First-principles data

With r2SCAN ΔSCF on r2SCAN+rVV10 geometries, we obtain for a surface O atom (bonded to H and Si, and to W of the adsorbate; donating an H bond to O; 0.1 Å below the adsorbate-free surface's top heavy atom) beside the adsorbed product of the step O-WCl4* + AlHMe2 → O-WHCl3* + AlMe2Cl (earlier: WCl5 binds at O-H and loses Cl as HCl) on SiO2(101) (α-cristobalite, single SiOH: 4.9 nm⁻²) (θ = 0.61 nm⁻²) (remark: its lab check passed, but had no case like this; the product may have lower forms) a core-level O 1s binding energy (from the vacuum level of the adsorbate-free surface, calibrated to one measured line) of 538.79 eV, a core-level O 1s binding-energy shift (relative to the substrate's own line) of 0.81 eV, an initial-state part of the O 1s shift (relative to the substrate's own line) of 0.75 eV and a final-state (screening) part of the O 1s shift (relative to the substrate's own line) of 0.06 eV.
With DFT-r2SCAN, we obtain for an unsupported Ø 1.16 nm nanowire with [2-1-10] axial orientation, made of Cu-Al compound Cu2Al3 in P-3m1 (Al18Cu12 per period, 30 atoms in total) (remark: magnetic here, unlike the bulk, perhaps spuriously) a mean change in bond length on relaxing from the ideal cut of -0.4 % and a largest distance between nuclei across the wire of 11.0 Å.
With optB88-vdW//rev-vdW-DF2, we obtain for SiH3SiHSiH3 adsorbed on Co/Si-terminated CoSi(100) precovered with 0.6 iPr-dad per nm² (1.56 nm² cell, iPr-dad: 1,4-diisopropyl-1,4-diazabutadiene) (remark: the same calculation in rev-vdW-DF2 missed its lab check on clean surfaces) a formation energy (against SiH4(g) and H2(g)) of -3.20 eV.
Calculations on the bound O–vacancy pair, with the vacancy on the N site, in niobium nitride NbN in P-6m2 with r2SCAN+rVV10 on rescaled r2SCAN geometries (remark: not checked against measurements) yield a log10 of the vacancies per host atom needed to trap half of the O (100 °C) of -85.8, a log10 of the vacancies per host atom needed to trap half of the O (400 °C) of -47.8 and a log10 of the vacancies per host atom needed to trap half of the O (800 °C) of -30.3.
Calculations on Zn2SnO4 (P4122) with In replacing 6.25% of the Zn atoms, i.e. 1.5×10²¹ In atoms per cm³ (q = 0 dopants repeated periodically, site bonded to 6 O, r2SCAN lattice constants of the undoped host, site point group 2) with DFT-r2SCAN (remark: not checked against measurements; another form is close in energy, and other methods may prefer it) yield a change from spin-orbit coupling in the Fermi level's depth in the band (undoped host with as many electrons in rigid bands) of 0.000 eV.
Calculations on the band of the antisymmetric C-H stretch of CH2 bonded to C and Ga (mixed with the antisymmetric C-H stretch of CH3 bonded to C; one mode per cell) at the reacting site after the step O-H* + GaEt3 → O-GaEt2* + C2H6 on hydroxyl-terminated monoclinic HfO2(-111) with 2.3 terminal and 2.3 bridged OH per nm² (1.3 nm² surface cell) with DFT-PBEsol (remark: such values missed their lab check in r2SCAN+rVV10; the product may have lower forms) yield a harmonic wavenumber of 2983 cm-1.
With r2SCAN+rVV10//rev-vdW-DF2, we obtain for Al(CH2CHCH2)Cl2 adsorbed on Al-terminated Ni2Al3(10-11) (remark: the same calculation in rev-vdW-DF2 missed its lab check on binding energies) a harmonic free energy of adsorption at 10 Pa (200 °C) of -1.42 eV, a harmonic free energy of adsorption at 10 Pa (300 °C) of -1.11 eV and a harmonic free energy of adsorption at 10 Pa (400 °C) of -0.80 eV.
Calculations on the forward step Al(Me-amd)* → Al* + Me-amd* over Al/Ru-terminated RuAl(110) (Me-amd: N,N'-dimethylacetamidinate) with rev-vdW-DF2 (remark: this method puts whole depositions too far uphill) yield a reaction energy (each species adsorbed separately) of 0.23 eV.
With DFT-r2SCAN, we obtain for a Ga atom (bonded to 4 O at 1.81 to 1.91 Å) in a-InGaO (In:Ga = 1:2) (pristine, quenched model 5) (remark: such values missed their lab check; a learned potential made the glass) a quadrupole coupling C_Q of ⁷¹Ga of 23.4 MHz and a field-gradient asymmetry η of 0.89.
With one-shot HSE06 on r2SCAN+rVV10 orbitals and geometries, we obtain for a free-standing (001) slab of polar orthorhombic (Pca21) Hf0.5Zr0.5O2 with 6 cation layers (polar c axis, alternate Hf and Zr layers, 1 × 2 in-plane cell, OH⁻/H⁺ passivation (2 of each, OH⁻ on the positive face, H⁺ on the negative face), 1 Mg-for-Hf substitution and 1 O vacancy per 53 Å² cell, dopants in the middle of the film) (remark: not checked against measurements; the doped film is only metastable; sensitive to the arrangement of H; the k-mesh can miss a band edge) an ionisation energy (polarization's positive face) of 7.23 eV, an ionisation energy (polarization's negative face) of 6.64 eV, an electron affinity (polarization's positive face) of 2.15 eV, an electron affinity (polarization's negative face) of 1.56 eV and a computed band gap (counting any surface states) of 5.09 eV.
With rev-vdW-DF2, we obtain for the reaction Rh(hfac)(CO)2* → Rh(CF3C(O)CC(CF3)O)(CO)2* + H* on Rh(211) precovered with 5.6 CO per nm² (1.78 nm² cell, hfac: hexafluoroacetylacetonate) a C-H distance in the transition state (breaking bond) of 1.72 Å, a magnitude of the transition state's imaginary frequency (rigid slab) of 761 cm-1, a net Bader charge on the adsorbate in the transition state of -0.61 e and a zero-point correction to the forward barrier of -0.17 eV.
With LAK on r2SCAN geometries, we obtain for the O atom (of those within 4 Å) whose 1s level changes most at an O vacancy holding two H (charge 0) in a-InZnO (In:Zn = 5:1) (remark: such values missed their lab check; a learned potential made the glass; some sites aren't minima in HSE06; some sites include a lasting rearrangement of the glass) a size of the quadrupole coupling C_Q of ¹⁷O (mean over 8 sites) of 2.86 MHz, a size of the quadrupole coupling C_Q of ¹⁷O (lowest of 8 sites) of 1.78 MHz, a size of the quadrupole coupling C_Q of ¹⁷O (highest of 8 sites) of 4.09 MHz, a scatter (1σ) of the size of the quadrupole coupling C_Q of ¹⁷O (over 8 sites) of 0.91 MHz, a size of the quadrupole coupling C_Q of ¹⁷O (mean over the 3 sites where it's bonded to 3 In and 1 Zn) of 3.53 MHz and a size of the quadrupole coupling C_Q of ¹⁷O (mean over the 4 sites where it's bonded to 4 In) of 2.09 MHz.
Calculations on AlH(CH3) adsorbed on Al/Ir-terminated IrAl(110) precovered with 9.8 F per nm² (1.02 nm² cell) with optB88-vdW//rev-vdW-DF2 (remark: the same calculation in rev-vdW-DF2 missed its lab check on clean surfaces; the surface itself rearranges; the layer rearranges into a higher form than its reference, and a lower one may exist; a bond is so stretched that an adsorbate may be little more than its pieces; the layer has a lower arrangement that the search missed; the search may have missed a lower arrangement of the layer; may include a further rebuilding of the surface) yield a change in adsorption energy from the clean surface (positive if weaker) of -1.28 eV.
Calculations on the point defect Cu_La in hexagonal La2O3 in P-3m1 (+2 charge state, S = 1, near-C1 symmetry) with DD-PBE0 on HSE06 geometries (remark: a lower, rearranged state exists) yield a net spin on all the Cu atoms of 0.00 electrons, a net spin on all the La atoms of -0.01 electrons and a net spin on all the O atoms of 2.02 electrons.
With DFT-HSE06, we obtain for substitutional Ga on the As site near the interface of In0.5Ga0.5As grown pseudomorphically on InP(001) (6.7 Å into In0.5Ga0.5As from interface 1, local environment 2 Ga + 2 In) (remark: one site in one model; this method missed its lab check) a transition level above valence band of In0.5Ga0.5As (0/-1) of 0.45 eV, a transition level below conduction band of In0.5Ga0.5As (0/-1) of 0.06 eV, a transition level above valence band of InP (0/-1) of 0.92 eV and a transition level below conduction band of InP (0/-1) of 0.40 eV.
With HISS, we obtain for the O-site N dopant in amorphous InGaZnO (In/Ga/Zn = 1/4/1) (per-site values, averaged) (remark: a learned potential made the glass; not checked against measurements, and a related check on crystals missed; a single hole may be bound too weakly) an effective correlation energy U of 0.16 eV.
With HSE06-D3(BJ)//r2SCAN+rVV10, we obtain for the reaction Si-H* + AlMe3 → Si-AlMe2* + CH4 (ligand exchange on a hydrogen-ended surface) on Si(110), with one H on each top Si atom (1.25 nm² cell) (remark: its k-points omit Γ, so the gap may be too wide) a computed gap of the thin slab with its surface states (before the step) of 2.51 eV, a highest occupied level of the slab (before the step, relative to vacuum) of -5.54 eV, a lowest unoccupied level of the slab (before the step, relative to vacuum) of -3.03 eV, a computed gap of the thin slab with its surface states (at the transition state) of 2.47 eV, a computed gap of the thin slab with its surface states (after the step, with any gaseous product gone) of 2.48 eV and a highest occupied level of the slab (after the step, with any gaseous product gone, relative to vacuum) of -5.38 eV.
With ωB97M-V//ωB97X-D3(BJ), we obtain for the gas-phase ion-pair formation e⁻ + P(NH2)(OtBu)2 → P(NH2)(OtBu)⁺ + OtBu⁻ + e⁻ (remark: not checked against measurements) a thermochemical threshold energy at 0 K of 7.90 eV.
With r2SCAN-D4/SMD//B3LYP-D4, we obtain for the aqueous Si(CH3)(NH2)2-NHSiH3 + H3PO4 + H3O⁺ reaction (Si–N cleavage, SiCN cluster model) (associative reaction path, 1 M etchant as a preformed complex, 3 added explicit waters) (remark: this method missed its lab check) a Gibbs energy of the reactant complex relative to the separated reactants (25 °C) of -43.8 kJ/mol, a Gibbs energy of the first transition state relative to the separated reactants (Si-O forms, 25 °C) of -23.3 kJ/mol, a Gibbs energy of the first intermediate relative to the separated reactants (adduct, 25 °C) of -92.9 kJ/mol, a Gibbs energy of the second transition state relative to the separated reactants (H transfer, 25 °C) of -58.9 kJ/mol, a Gibbs energy of the second intermediate relative to the separated reactants (adduct, 25 °C) of -66.4 kJ/mol and a Gibbs energy of the third transition state relative to the separated reactants (Si-N breaks, 25 °C) of -49.7 kJ/mol.
With HSE06 on r2SCAN+rVV10 geometries, we obtain for zinc blende ZnO doped with 16.7% Ca on the cation sites (stress-free, Zn40Ca8O48 SQS supercell, one configuration) (remark: not checked against measurements) a highest filled level relative to the wurtzite phase's (aligned at the anions) of 0.02 eV and a lowest empty level relative to the wurtzite phase's (aligned at the anions) of -0.08 eV.
Calculations on the point defect Sc_Ge in rutile GeO2 in P4_2/mnm (using elemental reference phases for the atomic chemical potentials) with DFT-HSE06 (remark: a hybrid suits this metal reservoir poorly; not checked against measurements) yield a formation energy with Fermi level in mid gap of -3.55 eV, a most stable charge with Fermi level in mid gap of -1 e, a formation energy with Fermi level at valence band top (charge 0) of -1.91 eV and a formation energy with Fermi level at valence band top (charge -1) of -1.66 eV.
Calculations on a freestanding (001)-oriented film of SnO2 in the α-PbO2 structure (Pbcn, 6 cation layers thick) (Miller indices referred to a 4.7 × 5.7 × 5.2 Å cell, 2×1 surface cell, 3 HF adsorbed per 54 Å² cell on each surface) with r2SCAN+rVV10 (remark: not checked against measurements; sensitive to the arrangement of H; the k-mesh can miss a band edge) yield an ionisation energy (mean of both faces) of 8.31 eV, an electron affinity (mean of both faces) of 6.59 eV and a computed band gap (counting any surface states) of 1.72 eV.
Calculations on one Cl atom on free-standing monolayer 1H-WSe2 with a double Se vacancy spanning both faces at minimum separation with RPBE-D3(0) on r2SCAN+rVV10 geometries (remark: r2SCAN+rVV10 missed the one such barrier measured; bonds of the sheet break open; partly strain, at r2SCAN+rVV10's lattice constant) yield a barrier to pass through the sheet from where it lands of 3.20 eV, an energy relative to the free atom (at the transition state for passing through) of 0.42 eV, an energy relative to ½ Cl2 (at the transition state for passing through) of 1.72 eV and an energy relative to an adatom on the pristine sheet (at the transition state for passing through) of 1.47 eV.
With DFT-r2SCAN, we obtain for w-BeO:Zn with Zn at 41.7% of cation sites (fully relaxed, one Be28Zn20O48 SQS, uniform switching through the layered hexagonal (P6_3/mmc) structure) (remark: not checked against measurements) a switching barrier of 245.0 meV per formula unit and an energy of the reversed state relative to the start, with the dopants left in place of 0.7 meV per formula unit.